monoclinic ZnCr2O2Cl4 (C2/m, No. 12) by r²SCAN+rVV10 (remark: the magnetic order is undecided) → magnetization M 0.67 μB/atom